DFT results

Compound  Space group  Functional  Computed energy band gap [eV]
Sr4BiAs  Cmcm  LDA (VWN)  0.0
LaAuGaAl2  Imm2  DFT-HSE06  0.0